Ga$_6$RuBa (No. 123) by r2SCAN => calculated band gap 0.00 eV
Na2CdGeSe2Te2 (Fmm2) by r2SCAN => atomic volume 32.5 Å3/atom
PtRu$_2$Zr$_3$ (No. 123), +3% (001) biaxial strain by r2SCAN-L => calculated band gap 0.00 eV
LuSiO (No. 166), sheared by +3.38% between the [11-20] and [1-100] axes by LAK => conduction-band effective mass 0.29 m_e
CoBa$_2$SeO$_6$ (No. 225) by PET-OMat-S (machine-learned potential) => B$_0$ 126 GPa
SnZnMn$_6$N$_2$ (No. 123), [100] axis strained uniaxially by +3% by r2SCAN => near-Fermi-level density of states (DOS, window half-width ≈ 0.2 eV) 0.532 states/eV per atom, electron spin polarization in an energy window around E$_F$ -48.70 %, largest local spin magnetic moment μ$_{spin}$ 3.588 μB, E$_{strained}$ − E$_{unstrained}$ 5.939 meV atom⁻¹, uniaxial tensile stress (negative in compression) 4.712 GPa
La3Li2Ga2 (C2/m) by PBEsol => atomic volume 24.3 Å3/atom
Sc3PtNi2 (P4/mmm) by LDA => near-Fermi-level density of states (DOS, window half-width ≈ 0.2 eV) 0.597 states/eV per atom
NbVSr$_2$O$_6$ (No. 12), AFM, alternating (001) planes by HSE06 => largest local spin magnetic moment μ$_{spin}$ 1.512 μB
Al$_4$SrBaTe$_4$Se$_4$ (No. 21) by r2SCAN => hole conductivity effective mass (directional harmonic mean) 0.656 m_e
cubic ScB$_{12}$, under 3 GPa by SCAN => near-Fermi-level density of states (DOS, window half-width ≈ 0.4 eV) 0.076 states/eV per atom
CoCrF6 (R-3) by MGGAC => near-Fermi-level density of states (DOS, window half-width ≈ 0.2 eV) 0.644 states/eV per atom, electron spin polarization in an energy window around E$_F$ -100 %, largest local spin magnetic moment μ$_{spin}$ 3.209 μB